Simulation summary

crystal; case; theory; remark; solute segregation energy to the energetically preferred site from a substitutional site in bulk RhAl (negative if bound) [eV]
P on the Al site at the coincidence interface between RhAl(110) and O-terminated α-quartz SiO2(0001); 1.25 nm² of interface per solute atom, surface cell ratio 10:6, relative rotation 0°, residual SiO2 strain 0.9% / -1.1%; DFT-r2SCAN; "not checked against measurements; an idealized interface, with no sites tried inside the SiO2; the partner has distorted"; -1.84